Crystal; Case; Functional; Remark; Log10 of an upper bound on the total one-step unimolecular decomposition rate by way of monomers in s⁻¹ (100 °C); Log10 of an upper bound on the total one-step unimolecular decomposition rate by way of monomers in s⁻¹ (200 °C); Log10 of an upper bound on the total one-step unimolecular decomposition rate by way of monomers in s⁻¹ (300 °C); Log10 of an upper bound on the total one-step unimolecular decomposition rate by way of monomers in s⁻¹ (400 °C)
gaseous ScBr3; 10 Pa in 100 Pa of N2; unimolecular rate theory on ωB97M-V//PBE0-D3(BJ); "this method missed its lab check on main-group rates; the vapour is mostly oligomers, which may decompose faster; faster routes may be missing; unsure, as CCSD(T) disagrees"; -49.1; -34.6; -25.2; -18.7
gaseous CuI; 10 Pa in 100 Pa of N2; unimolecular rate theory on PBE0-D3(BJ); "the same calculation in ωB97M-V missed its lab check on main-group rates; the vapour is mostly oligomers, which may decompose faster; faster routes may be missing"; -46.2; -33.4; -25.0; -19.1